| compound | space group | system | theory | remark | adsorption energy per Cl atom (against ½ Cl2, negative if bound, without zero-point energy) [eV] |
|---|---|---|---|---|---|
| platinum | No. 225 | self-supporting film (orientation (111), thickness 0.68 nm), 3 atomic planes, ordered array of 7.5 Cl adatoms per nm² on the upper surface | PBEsol | not checked against measurements; the adsorbed atoms are so close that they probably repel and overlap | -1.04 |